Computed values

Zn at the Σ11 (113)[11̄0] symmetric tilt grain boundary in fcc Rh, solute coverage of 1.19 nm⁻² by PBEsol (remark: the same calculation in r2SCAN missed its lab check) → solute segregation energy from its most stable site in bulk Rh to the most favourable segregation site (negative for exothermic segregation) -0.16 eV
reaction Ru(PhEt)(chd)* + O* → Ru(chd)* + cyclo[C(CH2CH3)CH(O)CHCHCHCH]* on Ru(10-15), PhEt: ethylbenzene, chd: 1,3-cyclohexadiene by harmonic transition-state theory on rev-vdW-DF2 (remark: this method missed its lab check on barriers; the saddle is only one stage's, and another may be higher; the barrier may be far too high, as the path may not begin at the reactant's lowest pose; the path may not begin at the reactant's pose; DFT didn't follow the whole path) → 300 °C reverse rate constant per site at unit coverages, log10(k/s⁻¹) -1.9
hydrogen interstitial (H_i) in low-density amorphous InGaZnO₄, density 5.24 g/cc, mean over O[2Ga+2Zn] environments by r2SCAN (remark: a learned potential made the glass; not checked against measurements) → energy referenced to the average over O sites, charge +1 0.15 eV
a-SiO₂ surface at a coverage of 4.1 OH/nm², band of the bend of OH bonded to Si (mixed with the Si-O stretch of OH bonded to Si; motion of the slab's own bonds; the higher in wavenumber of 2 such; one mode per cell) at the reacting site before the step O-H* + SiH2I2 → O-SiH2I* + HI, cell covering 1.5 square nanometres by PBEsol (remark: such values missed their lab check in r2SCAN+rVV10; one small patch, and a learned potential made the glass; less sure, as it couples to atoms that were held) → ν̃_harm 852 cm⁻¹
gaseous Mo(NtBu)Me2, name: (tert-butylimido)dimethylmolybdenum by ωB97X-D3(BJ) → molybdenum–nitrogen distance 1.708 angstrom, shortest Mo–C bond length (central atom to ligand) 2.125 angstrom, maximum Mo–C distance (central atom to ligand) 2.154 angstrom, C–Mo–C angle 122 °, minimum C-Mo-N angle 113 °, θ_max(C–Mo–N) 125 °
gas-phase DEA reaction SnH₃(OH) + e⁻ → SnH₂(OH)⁻ + H by ωB97M-V//ωB97X-D3(BJ) (remark: not checked against measurements) → thermodynamic threshold energy at 0 K 1.07 eV
a-HfO₂ on a-InGaZnO₄, mean line of the regular Zn atoms inside the amorphous InGaZnO4 in a stack by PBEsol ΔSCF on HSE06 geometries (remark: one small model of the interface) → Zn 2p3/2 binding energy relative to the valence band maximum of amorphous InGaZnO₄, calibrated to one measured peak 1019.86 eV
CH₃F on a (2×2)-O overlayer at fcc hollows on Ir(111), θ_O = 1/4 ML, molecular adsorption, coverage 0.98 nm⁻² by r²SCAN+rVV10 → surface preparation energy (distortion to the adsorption geometry) 0.02 eV, energy cost of distorting the adsorbate from its free geometry to its adsorbed geometry 0.02 eV, interaction energy of the deformed adsorbate and surface -0.53 eV, non-local van der Waals contribution to the adsorption energy -0.22 eV, ΔZPVE upon adsorption 0.03 eV, highest harmonic wavenumber of the adsorbate 3155 cm⁻¹
fluorinated α-Al₂O₃(0001) (15.3 bridging F/nm²), N atom (in NH; bonded to H, and to F and 2 Al of the surface) of reacted NH (turned into FHN (with F from the slab, on Al)), coverage = 0.73/nm2 by r²SCAN ΔSCF on r²SCAN+rVV10 geometries (remark: its lab check passed, but had no case like this; other products may be lower) → N 1s binding energy (referenced to the vacuum level of the adsorbate-free surface, calibrated to one measured line) 406.85 eV
GaP, H on the P site, q = 0, H displaced into an interstitial–vacancy-like geometry, n_def = 1 × 10²⁰ cm⁻³ by PBEsol (partly with r²SCAN force constants) + T-matrix and Boltzmann transport (remark: the same calculation in r2SCAN missed its lab check) → decrease in the lattice contribution to the thermal conductivity at 300 K 69 %, increase in thermal resistivity at 300 K 23 m K/kW
4H-SiC(0001̄) with H on all other sites, reaction SiCl2(g) → SiCl2* (addition to dangling bonds; one Si atom bonds to the bare site) at a bare C atom, neighbouring C atom carrying H, lateral cell area 0.98 nm² by r²SCAN+rVV10 (remark: this method missed its lab check on barriers; no saddle was found) → activation energy from the start of the reaction path 0.00 eV
orthorhombic YNi₄Si (space group No. 65), averaged over orientations, grain-boundary-free, specularity parameter 0, a shorter than b by r²SCAN + a Boltzmann size-effect model (remark: not checked against measurements; its bulk resistivity comes from a calculation that missed its lab check) → 295 K resistivity of a square nanowire, 5 nm × 5 nm cross-section 38.7 uOhm cm, 295 K resistivity of a square nanowire, 10 nm × 10 nm cross-section 26.8 uOhm cm, 295 K resistivity of a square nanowire, 20 nm × 20 nm cross-section 20.8 uOhm cm, 295 K resistivity of a square nanowire, 50 nm × 50 nm cross-section 17.3 uOhm cm
reaction intermediate of HfCl₄ + Al(CH₃)₃ → Hf(CH₃)Cl₃ + Al(CH₃)₂Cl (ligand exchange, gas phase), spin singlet, original and newly formed bonds coexisting by ωB97X-D3(BJ) → scissile Hf–Cl bond distance 2.60 angstrom, Hf-Cl Mayer bond order (bond broken by the reaction) 0.51, scissile Al–C bond distance 2.01 angstrom, Al-C Mayer bond order (bond broken by the reaction) 0.79, hafnium–carbon distance for the bond that the reaction forms 2.58 angstrom, Mayer bond order for the hafnium–carbon bond established in the course of the reaction 0.39
clean molybdenum (110) surface, reaction [C4H9S]* + InMe3 → Me* + [C4H9S]InMe2* (InMe3 = trimethylindium) at a full inhibitor layer of butanethiol (bound by BuSH → C4H9S* + ½ H2; 5.9 per nm²), less one molecule per cell,, cell footprint 1.54 nm² by optB88-vdW//r²SCAN+rVV10 (remark: not checked against measurements; other bonds change too; the separated products may be too high) → ΔEr for non-interacting reactants going to non-interacting products 1.62 eV
diffusion of the Ni self-interstitial along the coincidence interface of NiAl(110) with Ru(0001), commensurate 8:15 supercell, rotated 30°, with Ru strained -0.2%/-2.2% by PBEsol (remark: the same calculation in r2SCAN missed its lab check; an idealized interface; a path might leave an antisite behind) → migration barrier Em, [001] direction 1.10 eV
amorphous In-Ga-Zn oxide (In:Ga:Zn = 3:1:2), O atom (bonded to 2 In and 1 Zn at 1.94 to 2.13 Å), defect-free, quenched sample 7 by LAK on r²SCAN geometries (remark: such values missed their lab check; a learned potential made the glass) → nuclear quadrupole coupling constant C_Q of ¹⁷O -2.11 MHz
gaseous TaMeCl4, name: tetrachloro(methyl)tantalum by ωB97X-D3(BJ) → largest chlorine–tantalum–chlorine bond angle 173 °
clean (100) surface of TiN, surface Ti atom (bonded to 5 N, and to Cl of the adsorbate; 0.1 Å below the adsorbate-free surface's top heavy atom; one of 4 alike) beside intact adsorbed HfCl4, coverage = 0.86/nm2 by r²SCAN+rVV10 → smallest bond length d(Ti–N) 2.04 angstrom, longest Ti–N bond 2.23 angstrom, surface–adsorbate Ti–Cl bond length 2.61 angstrom
N-doped 2H-WS₂ (P63/mmc) with 2.08% of S sites substituted (7.7×10²⁰ cm⁻³), non-SOC calculation, bulk layered phase, ordered array of charge-neutral dopants, undoped lattice constants from r2SCAN+rVV10 by r²SCAN on r²SCAN+rVV10 geometries (remark: the same calculation in HSE06 missed its lab check) → calculated ΔEg on doping (host-like band edges) -0.104 eV
Al3Ta (space group I4/mmm), antisite disorder, D022 structure, long-range order parameter 0.75, where 1 is ordered and 0 random by r²SCAN on PBEsol geometries → approximate percentage of the projected density of states at EF on Ta atoms 82 %, approximate percentage of the projected density of states at EF on Al atoms 18 %
ion-pair production in the gas phase (e + TiCl(NH₂)₃ → TiCl(NH₂)₂⁺ + NH₂⁻ + e) by B2GP-PLYP-D3(BJ)//ωB97X-D3(BJ) (remark: not checked against measurements) → thermodynamic threshold energy at 0 K 10.09 eV
otherwise H-covered Si(001)-2×1, reaction SiHCl3(g) → SiHCl2* + Cl* (dissociative adsorption) at the two atoms of one dimer (bare Ge and bare Ge), 2.36 nm² cell by r²SCAN+rVV10 (remark: this method missed its lab check on barriers) → Ea from the adsorbed state 0.36 eV, ETS relative to separated reactants -0.04 eV, reverse barrier 1.67 eV, effective energy barrier (largest climb from any state to any later state on the path) 0.36 eV
bare Al(110) following oxygen adsorption, 4.4 × 10¹⁴ cm⁻² O added, reaction 1/2 O2(g) → O(surface), simulation cell with a 0.90 nm² cross-section parallel to the surface by rev-vdW-DF2//r²SCAN+rVV10 (remark: r2SCAN+rVV10 missed its lab check; a rebuilt layer, which a real surface needn't reach) → mean differential reaction energy over the range from zero to this coverage -4.46 eV, interval-averaged reaction energy (coverage from 2.2/nm² to the current coverage) -4.75 eV
perovskite cell of 8 SrTiO₃ units with 1 of its titanium atoms replaced by tin, stress-free, space group R3, pseudocubic axes a ≤ b ≤ c by r²SCAN+rVV10 (remark: not checked against measurements; omits the quantum motion that keeps real SrTiO3 non-polar; includes local shifts around the defects) → mean polar off-centring of titanium along the a axis 0.047 angstrom, mean polar displacement Δ_Ti along b 0.047 angstrom, site-averaged Ti polar displacement δc 0.047 angstrom